{"compound": "Mn2Pd4InSb", "space_group": "P4/mmm", "method": "r2SCAN", "D_calc [g/cm³]": 9.78, "decomposition energy (negative if stable) [meV atom⁻¹]": 23, "cohesive energy Ec [eV per atom]": 3.98, "density of states at the Fermi level [per eV per atom]": 0.38}
{"compound": "ScB3O6", "space_group": "C2, monoclinic", "method": "r2SCAN", "remark": "without LO-TO splitting", "ω_max(Γ) [cm^-1]": 1525}
{"compound": "ZnBaOSe", "space_group": "P63mc, hexagonal", "method": "r2SCAN", "aa component of the lattice thermal conductivity tensor at room temperature (BTE with r2SCAN force constants) [W m-1 K-1]": 3.83, "κ_lat,b (300 K, BTE, r2SCAN) [W m-1 K-1]": 3.83, "r2SCAN BTE lattice thermal conductivity along c at room temperature [W m-1 K-1]": 2.47, "phonon mean free path at 50% cumulative lattice thermal conductivity at room temperature (BTE, r2SCAN) [nm]": 15.2, "κL (avg., isotopically pure, 300 K, r2SCAN-BTE) [W m-1 K-1]": 3.42, "relative weight of four-phonon processes in the scattering of heat-conducting phonons at room temperature (r2SCAN Boltzmann transport) [%]": 10.2}
{"compound": "AlSiO3", "space_group": "P-31m, trigonal", "method": "r2SCAN+rVV10", "mean atomic volume [Å³/atom]": 10.7}
{"compound": "(211)-oriented intermetallic Co3Sn7 surface", "space_group": "Im-3m, cubic", "system": "treated as non-magnetic", "method": "r2SCAN", "specific surface energy [J m-2]": 0.60}
{"compound": "titanium vanadium oxide TiV2O4", "space_group": "Fd-3m, cubic", "method": "r2SCAN+rVV10", "enthalpy of formation [eV per atom]": -2.81}
{"compound": "strontium zinc chloride SrZnCl4", "space_group": "I41/a, tetragonal", "method": "HSE06", "theoretical minimum direct energy gap [eV]": 5.98}
{"compound": "PuRuB4", "space_group": "Cmmm", "system": "wavelength: 633, thickness: 10", "method": "r2SCAN", "minimum ħω_p over polarizations [eV]": 1.30, "ratio of the second-largest to the largest principal plasma energy": 1, "reflectance at 633 nm [%]": 46, "localized surface plasmon resonance quality factor −ε1/ε2 at 633 nm": 0.00, "lightness L*": 74, "CIELAB a*": -1}
{"compound": "Ti2TlC", "space_group": "P63/mmc", "system": "(0001) surface", "method": "r2SCAN", "specific surface energy [J m-2]": 1.75}
{"compound": "La2Ca3Ge3O12", "space_group": "Ia-3d, cubic", "method": "r2SCAN", "G-modulus [GPa]": 27, "Young's modulus (Y) [GPa]": 74}
{"compound": "barium nickel oxide BaNi4O8", "space_group": "R-3m, rhombohedral", "method": "HSE06, on the structure from r2SCAN+U", "ε∞": 5.71}
{"compound": "orthorhombic CaTiO3", "space_group": "Pnma", "observed": "thermal conductivity 0.0439 W/(cm K) (335.2 K)", "method": "Boltzmann equation in the hybrid HSE06", "fractional contribution of the wave-like channel to κph at room temperature (BTE, HSE06 force constants) [%]": 46.00, "κph anisotropy ratio (max/min, 300 K, HSE06-BTE)": 1.11, "HSE06 Boltzmann-transport lattice thermal conductivity κl along the poorest-conducting direction at room temperature [W m-1 K-1]": 2.89, "mode-averaged relative phonon linewidth ⟨Γ/ω⟩ (HSE06 + BTE, 300 K) [%]": 7.20, "κl,avg (HSE06, T = 300 K) [W m-1 K-1]": 3.02}
{"compound": "Os2Sn3", "space_group": "Pbcn", "method": "r2SCAN", "r2SCAN Boltzmann-transport lattice thermal conductivity κl along the best-conducting direction at room temperature [W m-1 K-1]": 2.26}
{"compound": "zirconium copper oxide Zr4CuO2", "space_group": "Cmcm, orthorhombic", "method": "PBEsol", "D_calc [g/cm³]": 7.39, "decomposition energy (negative if stable) [meV atom⁻¹]": 27, "density of states at the Fermi level [per eV per atom]": 0.48}
{"compound": "thallium mercury oxide TlHgO", "space_group": "C2/m, monoclinic", "method": "r2SCAN, from the elastic constants", "polycrystalline longitudinal sound velocity [km/s]": 1.89, "vt (polycrystal) [km/s]": 1.00, "ΘD (elastic) [K]": 104}
{"compound": "Nb4Bi2CaNa2O15", "space_group": "Cmc21, orthorhombic", "method": "r2SCAN", "mean atomic volume [Å³/atom]": 12.8}
{"compound": "δ-Ni2Al3", "space_group": "P-3m1", "method": "r2SCAN", "spin polarization of the current (negative for minority spin) [%]": 0.00, "smallest principal value of the plasma frequency tensor [eV]": 4.46, "largest principal plasma frequency [eV]": 5.75, "ρλ figure of merit [10⁻¹⁶ Ω m²]": 14.3, "(ρλ)_min (best transport axis) [10⁻¹⁶ Ω m²]": 12.4, "worst-axis ρλ product [10⁻¹⁶ Ω m²]": 20.9}
{"compound": "Zn6VO4(PO4)3", "space_group": "P1", "method": "r2SCAN", "aa component of the lattice thermal conductivity tensor at room temperature (BTE with r2SCAN force constants) [W m-1 K-1]": 2.61, "κ_lat,b (300 K, BTE, r2SCAN) [W m-1 K-1]": 1.91, "r2SCAN BTE lattice thermal conductivity along c at room temperature [W m-1 K-1]": 2.06, "phonon mean free path at 50% cumulative lattice thermal conductivity at room temperature (BTE, r2SCAN) [nm]": 41.5, "κL (avg., isotopically pure, 300 K, r2SCAN-BTE) [W m-1 K-1]": 2.18, "relative weight of four-phonon processes in the scattering of heat-conducting phonons at room temperature (r2SCAN Boltzmann transport) [%]": 23.5}
{"compound": "barium cobalt oxide BaCoO2", "space_group": "P3121, trigonal", "method": "r2SCAN+U", "remark": "without scattering by spins", "r2SCAN+U phonon thermal conductivity in the a direction at room temperature from Boltzmann transport theory [W m-1 K-1]": 2.49, "κ_lat,b (300 K, BTE, r²SCAN+U) [W m-1 K-1]": 2.49, "c-axis lattice thermal conductivity at room temperature from the Boltzmann transport equation with r2SCAN+U [W m-1 K-1]": 2.87, "largest eigenvalue of κ_lat (r2SCAN+U, phonon BTE, T = 300 K) [W m-1 K-1]": 2.87, "directionally averaged isotopically pure lattice thermal conductivity κ_lat at room temperature from the Boltzmann transport equation with r²SCAN+U [W m-1 K-1]": 2.62}
{"compound": "L12 AlNi3", "observed": "bulk modulus 179 GPa (from single-crystal elastic moduli)", "method": "r2SCAN", "B0 [GPa]": 203}
{"compound": "CaTiGeO5", "space_group": "C2/c", "method": "MPB, on r2SCAN with the gap of HSE06", "min. wavelength for anomalous dispersion (negative β2) in a waveguide [nm]": 731}
{"compound": "barium lanthanum oxide BaLa2O4", "space_group": "Fd-3m, cubic", "method": "r2SCAN", "D_calc [g/cm³]": 5.51, "decomposition energy (negative if stable) [meV atom⁻¹]": 22, "cohesive energy Ec [eV per atom]": 6.45}
{"compound": "Al5C3N", "space_group": "P63/mmc, hexagonal", "method": "HSE06", "HSE06 lattice thermal conductivity in the a direction at room temperature from the phonon BTE [W m-1 K-1]": 17.89, "lattice thermal conductivity along the b axis at room temperature from the Boltzmann transport equation with HSE06 [W m-1 K-1]": 17.89, "component of the lattice thermal conductivity tensor along c at room temperature (DFT-HSE06, BTE) [W m-1 K-1]": 16.28, "phonon mean free path at 50% cumulative lattice thermal conductivity at room temperature (BTE, HSE06) [nm]": 32.8, "mean phonon thermal conductivity κph at room temperature for isotopically pure material (Boltzmann transport, HSE06) [W m-1 K-1]": 17.41, "4ph share of the total scattering rate of heat-carrying phonons at room temperature (HSE06 phonon BTE) [%]": 4.4}
{"compound": "orthorhombic Sr2Si", "method": "an independent-particle absorption spectrum (r2SCAN+rVV10, shifted to HSE06's gap)", "theoretical blueshift of the optical absorption onset from the electronic band gap [eV]": 0.03, "Δn(589 nm)": 0.812, "n(589 nm)": 4.14}